Simulation summary

[r2SCAN on HSE06 geometries] hexagonal La2O3 (P-3m1), Si on La's site, charge 0, spin 1/2, about Cs symmetry, nucleus: La with 7 O at 2.35 to 2.76 Å, 4.06 Å from the atom with the most spin, mean of 2 alike (remark: hardly checked against measurements for such a metal; this charge is never the stable one; probably depends on the cell's size; the orbital term is left out, and may be large; the isotropic part lacks core polarization): ¹³⁹La isotropic hyperfine coupling constant = 12.4 MHz, anisotropic HF constant b of ¹³⁹La (defined by A∥ = a + 2b) = -0.23 MHz